Computed values

We ran r²SCAN on Cd7YSe8 [Fmm2, No. 42] (close pair) and found that its shortest Y–Y distance is 4.145 Å. When Nb16Y2C9 [C2/m, No. 12] (middle pair) is calculated with r²SCAN, the shortest Y–Y distance is 4.303 Å.